interfacial Si dangling bond with two Si and one O neighbours at SiO2 on Si0.75Ge0.25(001) coherently strained to Si, 0.7 Å into the Si0.75Ge0.25 from interface 2, total charge 0, reaction: Si• + HF → Si-F + H by hybrid DFT (HSE06) (remark: one path at one site in one model; not checked against measurements) => reaction energy from isolated reactants to isolated products 0.32 eV